amorphous In-Ga oxide (In:Ga = 1:2), Ga atom (bonded to 5 O; to 6 O without the defect; 2.25 Å from the defect) at an O vacancy (charge +2; the missing O was bonded to 4 Ga; nearest metals Ga at 2.1 Å, Ga at 2.1 Å, Ga at 2.1 Å, Ga at 2.2 Å and Ga at 3.3 Å) by DFT (r2SCAN) (remark: not checked against measurements; a learned potential made the glass; without the cell's charged background, about 0.2 eV higher per unit of positive charge; with the core hole its sign may differ) -> Ga 1s XPS binding energy shift (initial-state approximation) referenced to the mean of all Ga sites in the defect-free film -0.06 eV, initial-state contribution to the Ga 1s binding energy shift, referenced to the same atom with no defect present 0.06 eV
HfI4 adsorbed on Mo(110), with half a layer of O in threefold hollows (2×1), coverage 0.89 per nm², intact by r2SCAN+rVV10 (remark: not checked against measurements) -> binding energy to the surface (negative if bound) -3.89 eV